Calculated properties

metathesis reaction Ru(CH3)2Cl2 + Al(CH3)3 → Ru(CH3)3Cl + Al(CH3)2Cl in the gas phase
functional: PBE0-D3(BJ)//ωB97X-D3(BJ)
remark: not checked against measurements
Δ_rH(298 K): -76.0 kJ/mol